Simulation summary

harmonic transition-state theory on r2SCAN+rVV10//rev-vdW-DF2 gives the reaction RuCp2* + O* → Ru(cyclo[CCHCHCHCH])(Cp)* + OH* on Ru(0001) (remark: the same calculation in rev-vdW-DF2 missed its lab check on barriers) a log10 of the forward rate constant in s⁻¹ (200 °C, per site at unit coverages) of 3.4, a log10 of the forward rate constant in s⁻¹ (300 °C, per site at unit coverages) of 5.0, a log10 of the forward rate constant in s⁻¹ (400 °C, per site at unit coverages) of 6.1 and a log10 of the backward rate constant in s⁻¹ (300 °C, per site at unit coverages) of -10.5.

harmonic transition-state theory on RPBE//rev-vdW-DF2 gives the reaction HF* + O* → OH* + F* on Mo(321) a log10 of the forward rate constant in s⁻¹ (200 °C, per site at unit coverages) of 10.7, a log10 of the forward rate constant in s⁻¹ (300 °C, per site at unit coverages) of 10.9, a log10 of the forward rate constant in s⁻¹ (400 °C, per site at unit coverages) of 11.1 and a log10 of the backward rate constant in s⁻¹ (300 °C, per site at unit coverages) of -0.5.